{"formula": "HfF4(100)", "case": "reaction Hf(NH2)3* + F* → Hf vacancy + HfF(NH2)3(g) at a top Hf atom (originally bonded to 6 F), 1.52 nm² cell", "xc": "RPBE//r2SCAN+rVV10", "remark": "not checked against measurements", "etch product desorption energy [eV]": 1.61}